DFT results

We ran BEEF-vdW on SrAu2Al3 (P6/mmm) and found that its D(E) averaged from about 0.2 eV below to about 0.2 eV above E_F is 0.335 states/eV per atom.